1. CoSi (space group P2_13), Co excess of 0.2 at.%: r²SCAN + transition-state theory with r²SCAN vibrations (remark: this method missed its lab check on diffusion in compounds; a lower path may exist) Arrhenius activation energy of the Co net-transport diffusion coefficient (not the tracer one) at 300 °C 1.72 eV, log10 of the mass-transport (non-tracer) diffusion coefficient of Co in cm²/s at 100 °C -28.8, log10 of the mass-transport (non-tracer) diffusion coefficient of Co in cm²/s at 300 °C -20.6, log10 of the mass-transport (non-tracer) diffusion coefficient of Co in cm²/s at 400 °C -18.4, diffusion prefactor D0 for net transport of cobalt, not tracer 3e-06 cm²/s, activation volume ΔV* of the net-transport diffusion coefficient of Co (not the tracer coefficient) 1.13 atomic volumes